Calculated properties

Q: What does HSE06 give for an Er dopant on a Nb site in hexagonal B2Nb (sublattice concentration 1/8)?
A: The density of states within about 0.4 eV of the Fermi level is 0.294 states/eV per atom, the spin polarisation near the Fermi level is -13.01 %, the net spin moment of the cell is 2.344 μB and the largest spin moment on one atom is 2.621 μB.

Q: What does HSE06+D3(BJ) give for Nb3S8V in Imm2?
A: The density of states within about 0.4 eV of the Fermi level is 0.209 states/eV per atom, the spin polarisation near the Fermi level is -70.12 % and the largest spin moment on one atom is 1.456 μB.

Task: estimate the PBEsol result for Mo substituting for Y (site 2 of 2) in YSi3 in I4/mmm (25% Mo).
Answer: density of states within about 0.4 eV of the Fermi level 0.434 states/eV per atom

Q: What does PBEsol give for In substituting for Ge (12-fold site) in V10Ge7 in P-31m (1 in 14)?
A: The density of states within about 0.4 eV of the Fermi level is 0.797 states/eV per atom.

Task: estimate the PBEsol result for the neutral Au vacancy in AuIr2Zn4 in Cmmm (28-site supercell).
Answer: density of states within about 0.4 eV of the Fermi level 0.323 states/eV per atom

Task: estimate the r²SCAN-L result for YNi3Si3 in I4/mmm.
Answer: density of states within about 0.4 eV of the Fermi level 0.374 states/eV per atom

Task: estimate the r2SCAN result for Au5MnNi6 in Pmm2.
Answer: density of states within about 0.4 eV of the Fermi level 0.940 states/eV per atom, spin polarisation near the Fermi level -56.53 % and largest spin moment on one atom 3.741 μB

Q: What does HSE06 give for hexagonal Co3N (remark: doubtful: the cell isn't fully relaxed)?
A: The density of states within about 0.4 eV of the Fermi level is 0.200 states/eV per atom, the spin polarisation near the Fermi level is -67.73 % and the largest spin moment on one atom is 2.110 μB.

Task: estimate the r²SCAN+SOC result for a Sn dopant on a Sb site (8-fold site) in CaSb2Zn2 in Amm2 (sublattice concentration 1/12).
Answer: density of states within about 0.4 eV of the Fermi level 0.182 states/eV per atom

Task: estimate the PBEsol result for antiperovskite CCo3Mg in Pm-3m.
Answer: density of states within about 0.4 eV of the Fermi level 0.915 states/eV per atom, spin polarisation near the Fermi level -26.87 % and largest spin moment on one atom 0.369 μB

Q: What does PBEsol give for neutral Fe on the Co site in CoFeSb4 in P2/m (24-site supercell)?
A: The density of states within about 0.4 eV of the Fermi level is 0.622 states/eV per atom, the spin polarisation near the Fermi level is -15.25 %, the net spin moment of the cell is 2.598 μB and the largest spin moment on one atom is 0.740 μB.

Q: What does HSEsol give for an In dopant on a Si site in MgNi2Si2 in I4/mmm (sublattice concentration 1/10)?
A: The density of states within about 0.4 eV of the Fermi level is 0.374 states/eV per atom.

Q: What does HSE06 give for the neutral Pd vacancy (next to 12 Pd) in Pd4Rh in R-3m (35-site supercell)?
A: The density of states within about 0.4 eV of the Fermi level is 1.137 states/eV per atom.

Q: What does OFR2 give for Ir substituting for In (6-fold site) in Pt2In3 in P-3m1 (1 in 18)?
A: The density of states within about 0.4 eV of the Fermi level is 0.347 states/eV per atom.

Task: estimate the HSE06 result for C6Ca in R-3m.
Answer: density of states within about 0.4 eV of the Fermi level 0.166 states/eV per atom

Task: estimate the BLYP result for L12 Ni3Sn.
Answer: density of states within about 0.4 eV of the Fermi level 0.836 states/eV per atom

Q: What does rev-vdW-DF2 give for NbW2Mo5 in I4/mmm?
A: The density of states within about 0.4 eV of the Fermi level is 0.508 states/eV per atom.

Task: estimate the r2SCAN result for the neutral Co vacancy in Co3Si in Pm-3m (32-site supercell).
Answer: density of states within about 0.4 eV of the Fermi level 0.783 states/eV per atom, spin polarisation near the Fermi level -44.81 %, net spin moment of the cell 33.97 μB and largest spin moment on one atom 1.643 μB

Q: What does HSE06 give for the neutral C vacancy in C2CuNZr4 in R-3m (32-site supercell) (remark: doubtful: the cells may differ in a second way, such as a distortion that only some of them made, so their differences needn't come from the stated change)?
A: The density of states within about 0.4 eV of the Fermi level is 0.383 states/eV per atom.

Task: estimate the r²SCAN+SOC result for a C dopant on a N site (site 3 of 4) in Hf6N7Ti in I4/mmm (doped with 7.14% carbon).
Answer: density of states within about 0.4 eV of the Fermi level 0.318 states/eV per atom

Q: What does rVV10 give for a Sb dopant on a Se site (site 3 of 4) in Se2Ta in P-6m2 (sublattice concentration 1/24)?
A: The density of states within about 0.4 eV of the Fermi level is 0.722 states/eV per atom.

Task: estimate the optB86b-vdW result for a neutral Sn-on-Pd antisite (site 2 of 5) in NbPd12Sn3 in P4/mmm (32-atom cell).
Answer: density of states within about 0.4 eV of the Fermi level 0.496 states/eV per atom

Q: What does HSE06 give for neutral Re on the Se site (next to 3 Mo) in Mo3ReS4Se4 in Imm2 (24-site supercell)?
A: The density of states within about 0.4 eV of the Fermi level is 0.366 states/eV per atom.

Task: estimate the r²SCAN-L result for the neutral Ag vacancy (5-fold site) in Ag2Al2La in P4/nmm (40-site supercell).
Answer: density of states within about 0.4 eV of the Fermi level 0.590 states/eV per atom

Task: estimate the optB86b-vdW result for the neutral Te vacancy in AuIr2Te4 in Fd-3m (56-site supercell).
Answer: density of states within about 0.4 eV of the Fermi level 0.380 states/eV per atom

Task: estimate the PBEsol result for a neutral H interstitial in Mg3Zr in P4/mmm (32-site supercell).
Answer: density of states within about 0.4 eV of the Fermi level 0.546 states/eV per atom

Task: estimate the BEEF-vdW result for a P dopant on a Sb site in Sb2TaZr5 in C2/c (sublattice concentration 1/8).
Answer: density of states within about 0.4 eV of the Fermi level 0.854 states/eV per atom

Task: estimate the HSE06+D3(BJ) result for S2Ta in C2/m.
Answer: density of states within about 0.4 eV of the Fermi level 0.357 states/eV per atom

Q: What does PBEsol give for CoCuP2Sr2 in P-6m2?
A: The density of states within about 0.4 eV of the Fermi level is 0.592 states/eV per atom, the spin polarisation near the Fermi level is -22.28 % and the largest spin moment on one atom is 0.679 μB.

Task: estimate the SG4 result for a Pb dopant on an In site in TiAl3-type InPd3 (sublattice concentration 1/8).
Answer: density of states within about 0.4 eV of the Fermi level 0.566 states/eV per atom

Task: estimate the HSE06 result for MgSiYb in Pnma.
Answer: density of states within about 0.4 eV of the Fermi level 0.113 states/eV per atom

Q: What does r2SCAN give for a Ti dopant on a Hf site in Hf4Mn in I4/m (sublattice concentration 1/20)?
A: The density of states within about 0.4 eV of the Fermi level is 0.883 states/eV per atom.